With r2SCAN on HSE06 geometries, we obtain for the vacancy-Ga pair (v_O–Ga_Ti) in rutile (titanium dioxide) (charge +2, spin 1/2, about C1 symmetry, nucleus: Ti with 6 O at 1.87 to 2.14 Å, 2.14 Å from the atom with the most spin) a ⁴⁷Ti QCC of -20.9 MHz and a net spin within the atom's Voronoi cell of -0.022 electrons.